## NaSrP (P4/nmm, tetragonal)
r2SCAN results
remark: without LO-TO splitting
ω_max(Γ): 234 1/cm

## NaBa2Nb3O10 (I-4m2, tetragonal)
r2SCAN results
remark: without LO-TO splitting
ω_max(Γ): 950 1/cm

## K2NiF4-type Sr2ZrO4
r2SCAN+rVV10 results
remark: without LO-TO splitting
ω_max(Γ): 607 1/cm

## KMgPO4 (Pna21)
r2SCAN+rVV10 results
remark: without LO-TO splitting
ω_max(Γ): 1138 1/cm